{"compound": "a-(HfO₂)₀.₆₈₄(La₂O₃)₀.₃₁₆", "method": "r2SCAN", "remark": "a learned potential made the glass", "zero-frequency dielectric constant": 21.3}
{"compound": "a-(In₂O₃)₀.₂₂₇(SiO₂)₀.₃₄₄(ZnO)₀.₃₃₁(HfO₂)₀.₀₉₈", "method": "r²SCAN with HSE06's shift", "remark": "a learned potential made the glass", "calculated optical band gap E_g from the Tauc plot [eV]": 3.28, "real part of the refractive index at 633 nm": 1.881}
{"compound": "a-(Al₂O₃)₀.₇₄(B₂O₃)₀.₂₆", "method": "r2SCAN", "remark": "a learned potential made the glass", "zero-frequency dielectric constant": 7.07}
{"compound": "a-In₁₉Sb₃₃Te₄₈ (at.%)", "method": "r2SCAN", "remark": "a learned potential made the glass", "zero-frequency dielectric constant": 45.1}
{"compound": "amorphous Y66Zr18Si9Hf7 oxide", "method": "r²SCAN with HSE06's shift", "remark": "a learned potential made the glass", "calculated optical band gap E_g from the Tauc plot [eV]": 5.40, "real part of the refractive index at 633 nm": 1.984}
{"compound": "a-Ge₅₀Te₁₂Se₃₈ (at.%)", "method": "r²SCAN with HSE06's shift", "remark": "a learned potential made the glass", "real part of the refractive index at 1550 nm": 3.997}
{"compound": "a-Ge₂₅As₂₅Se₅₀ (at.%)", "method": "r²SCAN with HSE06's shift", "remark": "a learned potential made the glass; this method failed a lab check: Tauc gap, between like materials", "calculated optical band gap E_g from the Tauc plot [eV]": 1.20}
{"compound": "a-Ge₃₁Sb₁₉Te₂₈Se₂₂ (at.%)", "method": "r²SCAN with HSE06's shift", "remark": "a learned potential made the glass; this method failed a lab check: Tauc gap, between like materials", "calculated optical band gap E_g from the Tauc plot [eV]": 0.666}
{"compound": "a-Ge₂₉Si₃₇Te₃₄ (at.%)", "method": "r2SCAN", "remark": "a learned potential made the glass", "zero-frequency dielectric constant": 19.2}
{"compound": "a-C₈₀H₁₀Si₁₀ (ρ = 3.136 g/cm³)", "method": "r²SCAN+rVV10", "remark": "a learned potential made the glass", "Young's modulus E [GPa]": 568, "mean number of nearest neighbours": 3.88, "average bond length d_avg [Å]": 1.620, "formation energy E_f [eV per atom]": 0.513, "scalar pressure [GPa]": 18}
{"compound": "a-Si₀.₄₄Y₀.₂₈Mg₀.₂Al₀.₀₈O₁.₂₃₉N₀.₂₅₄", "method": "r2SCAN", "remark": "a learned potential made the glass", "energy of formation [eV per atom]": -2.857}
{"compound": "a-Si₃₁Te₃₇Se₃₂ (at.%)", "method": "r2SCAN", "remark": "a learned potential made the glass", "zero-frequency dielectric constant": 7.74}
{"compound": "amorphous In43Zn26W20Sn11 oxide", "method": "r²SCAN with HSE06's shift", "remark": "a learned potential made the glass", "calculated optical band gap E_g from the Tauc plot [eV]": 3.24, "real part of the refractive index at 633 nm": 2.078}
{"compound": "a-Ge₂₄Sb₂₀Te₅₆ (at.%)", "method": "r²SCAN with HSE06's shift", "remark": "a learned potential made the glass", "real part of the refractive index at 1550 nm": 4.995}
{"compound": "a-Si₀.₇₁Ca₀.₂₉O₀.₇₈₅N₀.₆₁₇", "method": "r²SCAN+rVV10", "remark": "a learned potential made the glass", "density [g/cm3]": 2.791, "Young's modulus E [GPa]": 113, "mean coordination of the cations": 4.57, "average bond length d_avg [Å]": 1.976, "formation energy E_f [eV per atom]": -2.23}
{"compound": "a-Ge₂₀As₃₁Se₂₉S₂₀ (at.%)", "method": "r²SCAN+rVV10", "remark": "a learned potential made the glass", "density [g/cm3]": 3.993, "Young's modulus E [GPa]": 19.6, "mean number of nearest neighbours": 2.71, "average bond length d_avg [Å]": 2.379, "formation energy E_f [eV per atom]": -0.108}
{"compound": "amorphous Si27Te37Se36", "method": "r²SCAN with HSE06's shift", "remark": "a learned potential made the glass; this method failed a lab check: Tauc gap, between like materials", "calculated optical band gap E_g from the Tauc plot [eV]": 1.28}
{"compound": "amorphous Hf84Y9Ta7 oxide", "method": "r2SCAN", "remark": "a learned potential made the glass", "zero-frequency dielectric constant": 18.8}
{"compound": "amorphous La51Al28Hf21 oxynitride with 47% N", "method": "r²SCAN with HSE06's shift", "remark": "a learned potential made the glass", "calculated optical band gap E_g from the Tauc plot [eV]": 3.25, "real part of the refractive index at 633 nm": 2.296}
{"compound": "a-As₁₆Se₈₄ (at.%)", "method": "r2SCAN", "remark": "a learned potential made the glass", "zero-frequency dielectric constant": 9.76}
{"compound": "a-(In₂O₃)₀.₃₈₉(GeO₂)₀.₃₄₇(WO₃)₀.₂₆₄", "method": "r²SCAN with HSE06's shift", "remark": "a learned potential made the glass", "calculated optical band gap E_g from the Tauc plot [eV]": 3.62, "real part of the refractive index at 633 nm": 1.972}
{"compound": "a-C₆₄H₃₆ (ρ = 1.629 g/cm³)", "method": "r²SCAN+rVV10", "remark": "a learned potential made the glass", "Young's modulus E [GPa]": 83.2, "mean number of nearest neighbours": 3.22, "average bond length d_avg [Å]": 1.439, "formation energy E_f [eV per atom]": 0.167, "scalar pressure [GPa]": 0.62}
{"compound": "a-C₈₁H₁₉ (ρ = 3.156 g/cm³)", "method": "r²SCAN+rVV10", "remark": "a learned potential made the glass", "Young's modulus E [GPa]": 780, "mean number of nearest neighbours": 3.87, "average bond length d_avg [Å]": 1.508, "formation energy E_f [eV per atom]": 0.489, "scalar pressure [GPa]": 34}
{"compound": "a-Ge₁₈As₄₁Te₅.₇S₃₅.₃ (at.%)", "method": "HSE06", "remark": "a learned potential made the glass", "calculated E_g excluding tail states [eV]": 2.03}